Relaxed structures from a DFT study of Ca on Ga's site at the threading screw (c-type) dislocation in GaN (P63mc)

They can include metastable forms and reference structures, such as a clean host or a free molecule. Learned potentials proposed many of the starting structures, and made any amorphous part.

The defect in the dipole's cell (CaGa335N336, charge -1), relaxed in r2SCAN:
672
Lattice="17.5781 -19.2567 2.5678 20.6375 19.2567 -2.5087 0 0 10.3674" pbc="T T T"
N 15.381 13.3 -1.388
N 16.968 10.536 -1.336
N 23.311 10.563 -1.302
N 24.894 13.327 -1.291
N 20.139 10.553 -1.24
N 18.546 13.313 -1.186
N 21.72 13.323 -1.159
N 23.291 16.09 -0.99
Ga 13.75 8.7 -0.915
Ga 26.521 8.728 -0.888
N 20.114 16.081 -0.945
Ga 15.347 11.453 -0.797
Ga 15.344 5.952 -0.655
Ga 24.921 5.989 -0.675
Ga 16.941 8.704 -0.68
Ga 23.329 8.728 -0.665
Ga 24.924 11.475 -0.731
Ga 20.135 8.719 -0.594
Ga 18.536 11.46 -0.615
Ga 21.73 11.47 -0.594
Ga 16.933 14.208 -0.569
Ga 18.54 5.966 -0.505
Ga 21.732 5.981 -0.508
Ga 20.126 14.212 -0.457
Ga 23.321 14.22 -0.508
N 4.251 3.231 -0.252
Ga 16.952 3.216 -0.323
Ga 20.142 3.229 -0.273
Ga 23.323 3.248 -0.338
Ga 18.514 16.953 -0.238
Ga 21.703 16.962 -0.224
Ga 12.195 0.466 0.023
Ga 15.384 0.47 -0.005
Ga 18.567 0.474 0.009
Ga 21.737 0.487 0.02
Ga 24.881 0.522 0
N 32.805 3.204 0.002
N 7.497 3.228 0.058
N 9.262 0.389 0.235
Ga 2.632 2.286 0.23
Ga 23.388 -2.256 0.39
Ga 5.83 2.283 0.352
Ga 34.454 2.254 0.384
N 28.254 -3.167 0.49
Ga 13.822 -2.278 0.485
N 9.055 5.95 0.501
N 31.225 5.96 0.471
Ga 26.566 -2.235 0.624
Ga 31.252 2.235 0.646
N 29.579 3.204 0.642
N 10.624 8.705 0.695
N 29.652 8.728 0.732
Ga 24.983 -5.014 0.784
N 8.946 -3.147 0.775
N 10.738 3.215 0.809
Ga 32.868 5.012 0.847
N 7.427 -5.927 0.918
Ga 12.243 -5.024 0.904
Ga 10.633 -2.245 0.938
Ga 9.05 2.385 0.873
Ga 7.394 5.032 0.87
N 28.064 5.963 0.929
N 12.223 5.946 0.973
N 13.794 8.698 1.041
Ga 10.645 -7.772 1.138
Ga 26.574 -7.781 1.08
Ga 8.986 7.78 1.147
N 26.484 8.73 1.068
Ga 28.153 -4.999 1.189
N 31.378 -3.168 1.15
N 15.394 11.441 1.156
N 24.897 11.495 1.224
N 5.812 -3.167 1.315
N 26.496 3.177 1.342
Ga 29.712 5.016 1.31
N 15.372 5.923 1.301
N 24.903 5.957 1.28
N 16.965 8.689 1.274
N 23.313 8.722 1.289
N 18.554 11.464 1.338
Ga 29.742 -7.789 1.448
Ga 9.063 -4.987 1.36
N 13.8 3.14 1.44
Ga 10.582 5.026 1.39
N 18.552 5.936 1.45
N 21.729 5.951 1.446
N 20.138 8.708 1.359
N 21.725 11.48 1.359
N 16.976 14.223 1.384
N 23.308 14.25 1.446
Ga 7.475 -7.772 1.497
N 34.517 -3.172 1.521
Ga 29.734 -2.204 1.539
Ga 12.163 7.788 1.537
Ga 28.115 7.801 1.543
N 20.137 14.234 1.496
N 16.972 3.17 1.634
N 23.332 3.188 1.618
Ga 13.757 10.536 1.648
Ga 31.327 -5.036 1.686
N 7.163 -0.378 1.661
N 28.247 0.36 1.725
N 20.153 3.184 1.683
Ga 26.522 10.564 1.715
N 18.546 16.988 1.715
N 21.712 16.996 1.73
Ga 5.876 -5.033 1.784
N 4.163 -0.396 1.805
Ga 28.127 2.296 1.842
Ga 26.53 5.057 1.816
Ga 15.346 7.783 1.842
Ga 24.93 7.811 1.849
Ga 15.369 13.255 1.843
Ga 7.398 -2.258 1.887
N 1.021 -0.415 1.854
N 32.87 -0.381 1.872
N 36.063 -0.417 1.923
Ga 13.75 5.029 1.87
Ga 16.951 10.527 1.895
Ga 23.333 10.56 1.928
Ga 24.929 13.317 1.937
N 12.247 0.294 1.978
N 15.412 0.399 1.952
N 18.588 0.424 1.965
N 21.776 0.431 1.977
N 24.98 0.421 1.963
Ga 18.544 7.792 2
Ga 21.738 7.806 2.004
Ga 20.14 10.547 1.991
Ga 18.542 13.287 2.043
N 29.535 -0.284 2.055
Ga 12.228 2.222 2.056
Ga 16.949 5.044 2.101
Ga 23.337 5.063 2.087
Ga 21.733 13.301 2.071
N 18.609 -16.03 2.247
Ga 4.249 -2.283 2.188
Ga 32.899 -2.298 2.155
N 2.62 2.344 2.186
Ga 20.145 5.054 2.166
Ga 23.322 16.055 2.237
N 15.391 -16.042 2.304
N 17.016 -2.331 2.281
N 20.21 -2.32 2.265
N 23.421 -2.312 2.348
Ga 8.805 0.341 2.308
Ga 15.38 2.29 2.32
Ga 24.94 2.319 2.287
N 34.436 2.33 2.343
N 5.811 2.37 2.301
Ga 20.127 16.04 2.282
N 13.831 -2.354 2.435
Ga 18.563 2.302 2.401
Ga 21.751 2.312 2.401
N 16.994 -13.307 2.493
N 20.216 -13.3 2.501
N 18.613 -5.066 2.475
N 21.824 -5.051 2.529
N 13.782 -13.3 2.649
N 18.607 -10.575 2.644
N 15.408 -5.072 2.577
N 26.652 -2.334 2.603
Ga 2.6 0.458 2.589
Ga 5.719 0.467 2.583
N 31.226 2.416 2.636
N 23.43 -13.292 2.687
N 15.392 -10.561 2.664
N 21.824 -10.551 2.664
N 16.988 -7.805 2.671
N 20.235 -7.797 2.658
N 23.432 -7.795 2.745
N 25.018 -5.044 2.741
Ga 17.005 -0.452 2.703
Ga 20.183 -0.443 2.707
Ga 23.373 -0.425 2.737
Ga 34.476 0.433 2.691
Ga 37.653 0.448 2.667
Ga 31.36 0.538 2.691
Ga 17.014 -16.977 2.8
N 13.795 -7.814 2.782
Ga 13.843 -0.455 2.755
Ga 26.579 -0.423 2.76
N 8.967 2.267 2.828
N 7.429 5.055 2.824
N 32.84 5.068 2.803
N 25.022 -10.551 2.912
N 12.193 -10.543 2.904
N 12.227 -5.09 2.857
N 10.677 -2.423 2.897
N 26.613 -7.795 3.035
Ga 18.616 -3.203 2.978
Ga 21.808 -3.184 3.016
Ga 4.207 3.204 2.973
Ga 15.412 -14.236 3.12
Ga 18.606 -14.222 3.056
Ga 21.796 -14.225 3.142
N 10.6 -7.773 3.094
N 28.207 -5.06 3.148
Ga 15.44 -3.207 3.066
Ga 10.716 -0.537 3.108
N 9.04 7.765 3.105
Ga 17.003 -11.484 3.229
Ga 20.214 -11.476 3.232
Ga 17.023 -5.95 3.202
Ga 20.214 -5.938 3.18
Ga 25.005 -3.164 3.193
Ga 32.87 3.191 3.223
Ga 15.412 -8.73 3.331
Ga 18.614 -8.715 3.263
Ga 21.816 -8.713 3.313
Ga 23.394 -5.941 3.31
N 9.007 -4.993 3.321
Ga 7.38 3.177 3.27
N 29.628 5.029 3.27
Ga 13.826 -11.475 3.381
Ga 23.384 -11.466 3.397
N 29.791 -7.798 3.404
Ga 13.852 -5.977 3.38
Ga 12.301 -3.242 3.364
N 10.631 4.971 3.352
Ga 24.981 -8.709 3.534
N 7.428 -7.756 3.454
N 29.934 -2.484 3.482
N 12.209 7.753 3.495
N 28.064 7.794 3.5
Ga 12.234 -8.708 3.564
Ga 26.56 -5.949 3.607
N 31.418 -5.089 3.635
N 13.796 10.529 3.604
Ga 10.649 -11.471 3.677
Ga 10.655 -5.936 3.723
N 5.843 -4.983 3.742
Ga 28.194 -3.232 3.713
Ga 8.981 5.925 3.724
Ga 31.287 5.941 3.696
N 26.484 10.563 3.671
N 7.429 -2.177 3.846
N 27.953 2.253 3.797
N 13.798 4.989 3.827
N 26.46 5.045 3.77
N 15.379 7.766 3.797
N 24.894 7.804 3.803
N 16.968 10.536 3.848
N 15.381 13.3 3.795
Ga 9.061 -8.697 3.898
Ga 28.153 -8.713 3.869
Ga 29.627 3.209 3.879
Ga 10.575 8.699 3.922
N 20.139 10.554 3.944
N 23.311 10.563 3.882
N 24.894 13.327 3.893
Ga 29.749 -5.969 4.036
Ga 9.081 -3.169 3.979
N 12.242 2.181 4
Ga 10.565 3.139 4
N 23.304 5.044 4.04
N 18.554 7.782 3.953
N 21.724 7.798 3.956
Ga 29.701 8.717 3.96
N 18.545 13.313 3.998
N 21.721 13.323 4.025
Ga 7.478 -5.932 4.145
N 32.985 -2.273 4.103
N 4.254 -2.239 4.143
Ga 29.724 -0.706 4.129
N 16.968 5.016 4.054
N 20.14 5.032 4.119
N 24.873 2.29 4.238
Ga 12.154 5.933 4.199
Ga 28.106 5.972 4.157
N 20.114 16.082 4.239
N 23.291 16.091 4.194
N 15.383 2.252 4.274
Ga 13.751 8.699 4.269
Ga 26.521 8.728 4.296
Ga 31.389 -3.309 4.401
N 18.559 2.271 4.354
N 21.727 2.282 4.354
Ga 15.347 11.453 4.387
Ga 5.897 -3.179 4.539
N 2.644 0.491 4.541
N 5.853 0.522 4.515
Ga 15.344 5.951 4.528
Ga 24.921 5.989 4.509
Ga 16.941 8.704 4.503
Ga 23.329 8.729 4.519
Ga 24.924 11.476 4.452
N 31.304 0.404 4.647
N 34.487 0.467 4.643
N 37.669 0.48 4.621
Ga 26.505 3.258 4.569
Ga 20.135 8.719 4.589
Ga 18.536 11.46 4.568
Ga 21.731 11.47 4.589
Ga 16.933 14.208 4.614
Ga 34.521 -3.232 4.748
N 13.774 -0.501 4.711
N 16.977 -0.483 4.657
N 20.16 -0.473 4.66
N 23.318 -0.467 4.688
N 26.401 -0.474 4.719
Ga 13.743 3.202 4.662
Ga 18.54 5.966 4.679
Ga 21.732 5.981 4.675
Ga 20.126 14.212 4.726
Ga 23.321 14.221 4.676
N 17.003 -16.925 4.757
Ga 23.323 3.248 4.845
N 18.602 -3.217 4.934
Ga 7.51 -0.41 4.901
Ga 28.009 0.512 4.928
N 4.262 3.213 4.929
Ga 16.952 3.216 4.86
Ga 20.142 3.228 4.911
Ga 18.514 16.954 4.946
N 18.604 -14.182 5.011
N 15.387 -3.22 5.021
N 21.815 -3.207 4.971
Ga 4.258 -0.454 5.038
Ga 21.703 16.963 4.96
N 15.393 -14.198 5.073
N 21.812 -14.181 5.094
N 17 -5.938 5.142
N 20.222 -5.931 5.121
Ga 1.055 -0.465 5.082
Ga 32.886 -0.513 5.084
Ga 36.082 -0.48 5.149
N 10.465 -0.407 5.088
N 16.977 -11.468 5.168
N 20.238 -11.461 5.171
N 21.854 -8.722 5.25
N 25.024 -3.211 5.154
Ga 12.195 0.466 5.205
Ga 15.384 0.47 5.179
Ga 18.567 0.473 5.192
Ga 21.738 0.488 5.203
Ga 24.881 0.523 5.182
N 7.5 3.224 5.242
N 32.802 3.2 5.186
N 13.792 -11.455 5.337
N 15.37 -8.726 5.269
N 18.613 -8.706 5.254
N 13.793 -5.965 5.337
N 23.428 -5.961 5.268
N 12.165 -3.206 5.327
N 23.423 -11.456 5.352
N 9.264 0.386 5.419
Ga 2.635 2.282 5.412
Ga 15.41 -16.071 5.529
Ga 18.601 -16.054 5.476
N 12.184 -8.708 5.518
N 25.035 -8.718 5.488
Ga 17.007 -2.283 5.508
Ga 20.197 -2.276 5.491
Ga 5.837 2.272 5.536
N 10.599 -11.47 5.633
N 26.628 -5.955 5.566
Ga 23.388 -2.255 5.571
Ga 34.448 2.244 5.567
Ga 17.002 -13.315 5.732
Ga 20.203 -13.306 5.74
N 10.586 -5.937 5.682
Ga 18.612 -5.036 5.717
N 28.253 -3.169 5.673
Ga 13.822 -2.278 5.666
N 9.059 5.948 5.684
N 31.22 5.958 5.655
Ga 18.607 -10.601 5.81
N 28.209 -8.728 5.825
Ga 16.97 -7.772 5.836
Ga 20.257 -7.764 5.82
Ga 15.421 -5.031 5.819
Ga 21.806 -5.017 5.769
Ga 26.566 -2.236 5.808
Ga 31.249 2.233 5.83
N 29.577 3.203 5.826
Ga 13.828 -13.31 5.875
Ga 23.38 -13.305 5.913
Ga 15.419 -10.554 5.91
Ga 21.797 -10.545 5.909
N 9.011 -8.703 5.854
N 10.627 8.704 5.879
N 29.649 8.727 5.917
Ga 13.826 -7.799 6.026
Ga 23.401 -7.789 5.986
N 29.795 -5.953 5.992
Ga 24.983 -5.016 5.969
N 8.947 -3.148 5.958
N 10.74 3.216 5.992
Ga 32.863 5.01 6.031
Ga 24.983 -10.553 6.139
Ga 12.234 -10.549 6.131
N 7.427 -5.927 6.101
Ga 12.243 -5.026 6.089
Ga 10.634 -2.246 6.121
Ga 9.053 2.383 6.057
Ga 7.399 5.03 6.054
N 28.062 5.963 6.112
N 12.224 5.946 6.156
N 13.796 8.699 6.224
Ga 10.645 -7.774 6.321
Ga 26.575 -7.783 6.263
N 31.378 -3.167 6.334
Ga 8.989 7.778 6.331
N 26.483 8.731 6.251
N 15.396 11.442 6.34
Ga 28.153 -4.999 6.374
N 24.895 11.496 6.407
Ga 9.063 -4.987 6.544
N 5.813 -3.167 6.499
N 26.496 3.18 6.525
Ga 29.71 5.015 6.494
N 15.373 5.924 6.485
N 24.902 5.958 6.463
N 16.966 8.689 6.457
N 20.138 8.709 6.543
N 23.312 8.723 6.473
N 18.554 11.465 6.522
N 21.724 11.48 6.542
Ga 29.742 -7.79 6.631
N 13.8 3.143 6.624
Ga 10.584 5.026 6.574
N 18.552 5.937 6.633
N 21.729 5.952 6.63
N 16.978 14.225 6.568
N 23.307 14.251 6.63
Ga 7.475 -7.772 6.68
N 34.516 -3.171 6.705
Ga 29.734 -2.203 6.723
Ga 12.165 7.787 6.721
Ga 28.113 7.801 6.727
N 20.138 14.235 6.68
N 7.162 -0.375 6.846
N 16.972 3.172 6.817
N 23.333 3.19 6.802
Ga 13.761 10.537 6.833
Ga 31.327 -5.036 6.87
N 28.248 0.362 6.908
N 20.153 3.186 6.866
Ga 26.518 10.565 6.899
N 18.547 16.99 6.899
N 21.712 16.998 6.914
Ga 5.876 -5.033 6.968
N 1.021 -0.413 7.038
N 4.164 -0.394 6.989
Ga 28.127 2.297 7.025
Ga 26.529 5.059 7
Ga 15.347 7.784 7.026
Ga 24.93 7.812 7.033
Ga 15.371 13.256 7.027
Ga 7.397 -2.256 7.072
N 32.87 -0.379 7.056
N 36.063 -0.416 7.107
N 15.411 0.404 7.134
N 18.588 0.429 7.147
N 24.985 0.429 7.145
Ga 13.752 5.031 7.054
Ga 16.952 10.527 7.079
Ga 23.332 10.56 7.112
Ga 24.927 13.318 7.12
N 29.536 -0.282 7.239
N 12.243 0.304 7.159
N 21.777 0.436 7.161
Ga 12.225 2.229 7.237
Ga 18.544 7.793 7.184
Ga 21.737 7.807 7.188
Ga 20.14 10.548 7.174
Ga 18.542 13.287 7.227
Ga 32.899 -2.296 7.339
Ga 16.949 5.045 7.284
Ga 23.337 5.064 7.271
Ga 21.733 13.302 7.254
N 18.609 -16.043 7.43
Ga 4.249 -2.282 7.371
N 20.212 -2.311 7.448
N 2.621 2.346 7.37
Ga 20.145 5.055 7.35
Ga 23.321 16.056 7.421
N 15.381 -16.06 7.485
N 17.015 -2.323 7.463
N 23.433 -2.293 7.529
Ga 8.803 0.343 7.494
Ga 15.38 2.294 7.504
Ga 24.942 2.324 7.471
N 34.436 2.333 7.528
N 5.81 2.374 7.486
Ga 20.127 16.041 7.466
N 13.819 -2.335 7.616
Ga 18.563 2.306 7.584
Ga 21.751 2.316 7.584
N 16.966 -13.358 7.681
N 20.244 -13.35 7.689
N 18.605 -10.83 7.692
N 16.76 -7.68 7.719
N 20.471 -7.664 7.7
N 18.614 -5.066 7.672
N 21.858 -4.996 7.718
N 13.776 -13.306 7.833
N 15.376 -5.019 7.767
N 26.657 -2.329 7.786
Ga 2.6 0.46 7.772
Ga 5.717 0.47 7.769
N 31.226 2.418 7.821
N 23.436 -13.297 7.871
N 15.394 -10.561 7.866
N 21.82 -10.548 7.867
N 23.491 -7.792 7.938
N 25.031 -5.036 7.924
Ga 13.838 -0.442 7.938
Ga 17.006 -0.445 7.885
Ga 20.182 -0.437 7.889
Ga 23.379 -0.413 7.92
Ga 26.581 -0.419 7.942
Ga 34.477 0.435 7.876
Ga 31.361 0.54 7.876
Ga 37.653 0.45 7.851
Ga 17.011 -16.982 7.983
N 13.739 -7.813 7.977
N 12.215 -5.082 8.041
N 8.967 2.27 8.012
N 7.428 5.058 8.008
N 32.84 5.071 7.987
N 25.029 -10.554 8.096
N 12.185 -10.546 8.088
N 10.672 -2.417 8.082
Ga 18.606 -14.23 8.231
N 26.635 -7.793 8.219
Ga 18.616 -3.199 8.16
Ga 21.82 -3.152 8.204
Ga 4.205 3.208 8.159
Ga 15.395 -14.26 8.307
Ga 21.814 -14.249 8.329
N 10.58 -7.77 8.278
N 28.213 -5.057 8.332
Ga 15.429 -3.176 8.254
Ga 10.714 -0.532 8.291
N 9.038 7.766 8.29
Ga 17.008 -11.528 8.404
Ga 20.207 -11.52 8.406
Ca 18.622 -8.709 8.361
Ga 16.98 -5.932 8.374
Ga 20.259 -5.916 8.352
Ga 25.009 -3.157 8.376
Ga 32.87 3.193 8.407
Ga 15.379 -8.701 8.51
Ga 21.852 -8.681 8.491
Ga 23.405 -5.933 8.486
N 9.002 -4.99 8.505
Ga 12.298 -3.236 8.546
Ga 7.379 3.18 8.454
N 10.631 4.972 8.536
N 29.628 5.03 8.455
Ga 13.823 -11.476 8.562
Ga 23.387 -11.467 8.578
N 7.421 -7.755 8.637
N 29.799 -7.797 8.588
Ga 13.842 -5.971 8.556
Ga 25.01 -8.712 8.721
N 29.937 -2.48 8.667
N 12.209 7.754 8.679
N 28.064 7.794 8.684
Ga 12.206 -8.71 8.751
Ga 26.566 -5.948 8.79
N 31.421 -5.087 8.819
N 13.796 10.529 8.788
Ga 10.645 -11.474 8.86
Ga 10.649 -5.934 8.906
N 5.84 -4.981 8.926
Ga 28.197 -3.23 8.897
Ga 8.98 5.927 8.909
Ga 31.287 5.942 8.881
N 26.483 10.563 8.855
N 7.426 -2.174 9.031
N 27.953 2.254 8.98
N 13.798 4.989 9.011
N 26.46 5.045 8.955
N 15.379 7.766 8.981
N 24.894 7.804 8.987
Ga 9.051 -8.697 9.083
Ga 28.164 -8.713 9.054
Ga 29.628 3.21 9.063
N 18.554 7.782 9.137
N 21.724 7.798 9.14
Ga 10.574 8.7 9.106
Ga 29.701 8.717 9.143
Ga 29.753 -5.968 9.219
Ga 9.078 -3.165 9.162
N 12.243 2.183 9.184
Ga 10.565 3.14 9.185
N 16.968 5.016 9.238
N 23.304 5.044 9.224
Ga 7.475 -5.931 9.329
N 32.987 -2.269 9.287
N 4.253 -2.236 9.327
Ga 29.726 -0.703 9.314
N 20.14 5.032 9.303
Ga 28.106 5.972 9.341
N 24.872 2.29 9.422
Ga 12.154 5.933 9.383
N 15.383 2.253 9.457
N 18.559 2.272 9.538
N 21.727 2.283 9.538
Ga 31.392 -3.307 9.585
Ga 5.895 -3.177 9.724
N 2.643 0.496 9.725
N 5.849 0.53 9.7
N 16.977 -0.482 9.841
N 20.159 -0.473 9.844
N 31.306 0.407 9.831
N 34.49 0.474 9.829
N 37.67 0.485 9.805
Ga 13.742 3.203 9.846
Ga 26.505 3.258 9.753
N 17.002 -16.923 9.941
Ga 34.522 -3.231 9.932
N 13.774 -0.498 9.895
N 23.317 -0.466 9.873
N 26.402 -0.472 9.902
N 18.601 -3.217 10.116
Ga 7.506 -0.406 10.085
Ga 28.009 0.512 10.112
N 18.604 -14.181 10.189
N 15.389 -3.216 10.211
N 21.813 -3.204 10.161
Ga 4.256 -0.451 10.223
N 15.393 -14.193 10.263
N 21.811 -14.176 10.283
N 16.998 -5.96 10.34
N 20.222 -5.955 10.319
N 25.024 -3.208 10.338
Ga 1.055 -0.463 10.266
Ga 32.889 -0.508 10.268
Ga 36.084 -0.478 10.333
N 10.464 -0.403 10.272
N 17.003 -11.452 10.369
N 20.21 -11.445 10.371
N 23.43 -5.955 10.446
N 23.42 -11.451 10.532
N 13.794 -11.45 10.517
N 15.392 -8.702 10.475
N 21.828 -8.697 10.456
N 13.789 -5.959 10.515
N 12.164 -3.202 10.51
N 18.61 -8.699 10.607
Ga 15.412 -16.068 10.715
Ga 18.601 -16.05 10.658
N 12.183 -8.706 10.706
N 25.034 -8.717 10.677
N 26.628 -5.953 10.75
Ga 17.009 -2.282 10.693
Ga 20.195 -2.276 10.676
N 10.6 -11.468 10.818
Ga 17.008 -13.307 10.906
Ga 20.196 -13.298 10.914
N 10.586 -5.935 10.866
Ga 18.611 -5.04 10.886
Ga 21.803 -5.023 10.942
Ga 18.606 -10.542 11.049
N 9.011 -8.702 11.039
N 28.208 -8.727 11.011
Ga 15.422 -5.035 10.991
Ga 13.828 -13.305 11.059
Ga 23.379 -13.3 11.097
Ga 15.423 -10.547 11.078
Ga 21.793 -10.539 11.077
Ga 17.016 -7.792 11.076
Ga 20.207 -7.786 11.063
Ga 13.825 -7.792 11.197
Ga 23.399 -7.782 11.158
N 29.795 -5.953 11.176
Ga 24.98 -10.553 11.323
Ga 12.236 -10.549 11.315
